formula & space group & system & functional & remark & formation enthalpy [eV per atom] \\
\hline
MgAu5P & P4/mmm, #123 & - & HSE06 & doubtful: it includes the strain energy of another functional's geometry & -0.10 \\
CsRbPdSe2 & C2/m, #12 & C2/m configuration, 36% heteroatomic pairs & LDA & doubtful: it includes the strain energy of another functional's geometry & -0.92 \\